Computed values

[PBEsol] MnNiCo6B4 (Amm2): formation enthalpy = -0.33 eV per atom
[r²SCAN+SOC] PtCaP (P213, #198): formation enthalpy = -1.23 eV per atom
[PBEsol] BaHfAsPO8 (Cm): formation enthalpy = -2.64 eV per atom
[MACE-MPA-0 (machine-learned potential)] Hg3CdSSe3 (Amm2, #38): formation enthalpy = -0.30 eV per atom
[MACE-MPA-0 (machine-learned potential)] Hf4GaGeC2 (P-6m2): formation enthalpy = -0.82 eV per atom
[LDA] CuZnMg5Ca (Imm2, #44): formation enthalpy = -0.05 eV per atom
[r²SCAN+SOC] PtIrZr2Si2 (Pmn21, #31) (remark: doubtful: it includes the strain energy of another functional's geometry): formation enthalpy = -1.21 eV per atom
[HSE06] Cu2LuYC2 (Fmmm, #69): formation enthalpy = -0.23 eV per atom
[r²SCAN+SOC] LaIrAl (Pnma) (remark: doubtful: it includes the strain energy of another functional's geometry): formation enthalpy = -0.88 eV per atom
[HSE06] Au3BaSi (I4mm, #107) (remark: doubtful: it includes the strain energy of another functional's geometry): formation enthalpy = -0.52 eV per atom
[PBEsol] Sr3YPd4 (Cm) (remark: doubtful: it relaxed to a cell whose proportions differ from the given one's by over 8%): formation enthalpy = -0.59 eV per atom
[SevenNet-l3i5 (machine-learned potential)] AlAu2Zr (Fm-3m, #225): formation enthalpy = -0.54 eV per atom
[r²SCAN+D3(BJ)] ordered HgS0.75Te0.25 (Pmn21, #31) (remark: doubtful: it includes the strain energy of another functional's geometry): formation enthalpy = -0.20 eV per atom
[HSE06] RhIr2Sc4 (R-3m, #166) (remark: doubtful: it includes the strain energy of another functional's geometry): formation enthalpy = -1.08 eV per atom
[PET-MAD-S 1.6+D3(BJ) (machine-learned potential)] 12H polytype of CdI2 (P-3m1, #164): formation enthalpy = -0.96 eV per atom [measured: CdI2 (CdI2 type, P-3m1): formation enthalpy = -48 kcal/mol (298 K)]
[SOGGA] Ni3W4 (Cm, #8) (remark: doubtful: it includes the strain energy of another functional's geometry): formation enthalpy = 0.22 eV per atom